crystal, space group, case, functional, remark, formation energy [eV/atom], observed
Sn3Si2Ge5, "R3m, No. 160", -, GGA-PBE, -, 0.1, -
Hf3ZrSi8, "C222, No. 21", -, LDA, doubtful: it includes the strain energy of another functional's geometry, -0.6, -
In4Se3S, P3m1, -, r2SCAN+D3(BJ), -, -0.7, -
Y3GaSc2N6, "Cm, No. 8", -, LDA, doubtful: it includes the strain energy of another functional's geometry, -1.8, -
NbGaRb8O8, "C2/m, No. 12", -, SevenNet-l3i5 (machine-learned potential), -, -1.4, -
TaAg2AsO6, "R-3, No. 148", -, r²SCAN, -, -1.5, -
MoW3Te8, "P-6m2, No. 187", -, LDA, doubtful: it includes the strain energy of another functional's geometry, -0.1, -
Ba4HfZr3O12, Im-3m, -, LDA, -, -3.7, -
Bi8Se3S, P3m1, -, PW91, doubtful: it includes the strain energy of another functional's geometry, -0.2, -
ScLuO2Cl2, "P4mm, No. 99", -, PBE+D3(BJ), -, -3.1, -
GaAlIn2Sc2N6, "Cm, No. 8", -, LDA, doubtful: it includes the strain energy of another functional's geometry, -1.1, -
GeIn3SbS7, "P3m1, No. 156", -, r²SCAN, doubtful: it includes the strain energy of another functional's geometry, -0.5, -
BiSbSe3, "R3m, No. 160", "R3m chemical order, 50% hetero-pairs", PW91, doubtful: it includes the strain energy of another functional's geometry, -0.3, -
LiBiGe2O6, P4/mmm, -, r²SCAN, -, -1.6, -
stannite SnZnAg2Te4, -, -, GGA-PBE, -, -0.2, -
SbNbSe4, "P-6m2, No. 187", -, PET-MAD-S 1.6 (machine-learned potential), doubtful: it includes the strain energy of another functional's geometry, -0.4, -
Ga3Fe2Ca, "Cmcm, No. 63", -, GGA-PBE, -, -0.3, -
Fe4Ba2S3Se3, "Amm2, No. 38", -, SevenNet-l3i5 (machine-learned potential), -, -0.9, -
MoSeTe, R3m, -, SevenNet-0+D3(BJ) (machine-learned potential), -, -0.5, -
In5P3Sb2, "I-4m2, No. 119", -, GGA-PBEsol, -, -0.1, -
Na3SbS3, R3c, -, LDA, doubtful: it includes the strain energy of another functional's geometry, -0.9, -
GaInSeTe, "P4/mmm, No. 123", -, r²SCAN, -, -0.3, -
CuTaO3, R-3c, -, GGA-PBE, -, -2.0, -
Cu2AgNi, "P-3m1, No. 164", -, GGA-PBEsol, -, 0.1, -
Sc2InN3, "P-3m1, No. 164", -, PW91, doubtful: it includes the strain energy of another functional's geometry, -1.2, -
LiAgIn2Te4, I-4, -, GGA-PBEsol, -, -0.4, -
rock-salt vanadium mononitride, -, -, PW91, -, -1.0, formation enthalpy = -217.2 kJ/mol (298 K)
TiNbAl4, Amm2, -, LDA, -, -0.4, -
Cu2Mg3O4Cl2, "I4/mmm, No. 139", -, SevenNet-l3i5 (machine-learned potential), doubtful: it includes the strain energy of another functional's geometry, -1.4, -
ZrAg2, I4/mmm, -, PET-OMAD-S (machine-learned potential), -, -0.1, -
LaY2ScO6, P3m1, -, MACE-MPA-0 (machine-learned potential), -, -3.6, -
Ir2PdPtSi4, "Pm, No. 6", -, r²SCAN, doubtful: it includes the strain energy of another functional's geometry, -0.7, -